First-principles data

1. tetragonal CrNi6Sn (P4/mmm), +2% uniaxial strain parallel to [001]: LDA net spin moment 0.22 μB per atom
2. tetragonal Pt5CuP (P4/mmm), under biaxial strain of +0.75% in the (001) plane: r2SCAN lattice parameter a 3.901 Å, unit-cell parameter c 6.881 Å, crystal density 16.97 g/cm^3, average nearest-neighbor distance ⟨dNN⟩ 2.525 Å, shortest bond length from Cu to its first coordination sphere 2.758 Å, maximum first-shell bond length around copper 2.786 Å
3. tetragonal NbAlMo6 (P4/mmm), under biaxial strain of +4.5% in the (001) plane: PET-OMat-S (machine-learned potential) strain-induced change in total energy 55.99 meV atom⁻¹, mean in-plane stress (negative in compression) 11.97 GPa
4. tetragonal Pt3In (I4/mmm): rev-vdW-DF2 second-order elastic constant C13 185.4 GPa, second-order elastic constant C33 249.9 GPa, second-order elastic constant C44 68.51 GPa, Voigt-Reuss-Hill Poisson ratio ν_VRH 0.383, polycrystalline longitudinal sound velocity 3.944 km s⁻¹, transverse wave speed cT in a polycrystalline solid 1.717 km s⁻¹
5. tetragonal V3NbFe2 (P4/mmm): SevenNet-0 (machine-learned potential) (remark: doubtful: it relaxed to a cell whose proportions differ from the given one's by over 8%) second-order elastic constant C44 25.76 GPa, Voigt-Reuss-Hill Poisson ratio ν_VRH 0.433, polycrystalline longitudinal sound velocity 5.405 km s⁻¹, transverse wave speed cT in a polycrystalline solid 1.853 km s⁻¹, Debye temperature ΘD from the average sound velocity 265.3 K
6. trigonal Ga5AlN4Sb2 (P3m1): PBEsol ΔEf -0.37 eV/atom
7. orthorhombic Ag2CdGeS2Se2 (Fmm2): HSE06 ΔEf -0.41 eV/atom
8. orthorhombic SrCo2Ga5 (Immm): r2SCAN B0 63 GPa
9. cubic TiTaMoIr (F-43m): WC ΔEf -0.58 eV/atom
10. CsKMoOF5 (Imm2), -2% biaxial strain in the (010) plane: PBEsol maximum local spin moment 0.849 μB, strain-induced change in total energy 1.681 meV atom⁻¹, mean in-plane stress (negative in compression) -0.395 GPa
11. monoclinic tin dioxide (C2/m), constrained to the PbO2 lattice: HSE06 computed min. direct gap 1.879 eV; vs measured: unstrained SnO2 (rutile, P42/mnm): band gap 3.7 eV
12. orthorhombic InGaAl2Sb4 (P222), shear strain of +3.38% between the [010] and [100] directions: HSE06 computed band gap Eg 0.00 eV
13. NdCuSn3 (I4mm): HSE06 (remark: not the ground state; doubtful) density of states within about 0.2 eV of the Fermi energy 0.392 states/eV per atom, spin polarization P close to the Fermi level 18.71 %
14. trigonal Ge2Si5C (P3m1): HSE06 density of states within about 0.2 eV of the Fermi energy 0.037 states/eV per atom
15. trigonal Fe3Co5Pd2 (P3m1): PBEsol density of states within about 0.2 eV of the Fermi energy 1.121 states/eV per atom, spin polarization P close to the Fermi level -63.63 %, maximum local spin moment 2.623 μB
16. orthorhombic CsNa4Cl5 (Immm): r2SCANh computed band gap Eg 5.92 eV